First-principles data

Ba3In2(AsO4)4 (P2_1/c) by DFT (r2SCAN) -> number of electrons in occupied 4s states per As atom 0.5, centroid of the occupied As 4s PDOS (E_VBM = 0) -7.76 eV, number of electrons in occupied 4p states per As atom 1.2, centroid of the occupied As 4p PDOS (E_VBM = 0) -4.14 eV, number of electrons in occupied 2p states per O atom 5.0, centroid of the occupied O 2p PDOS (E_VBM = 0) -1.88 eV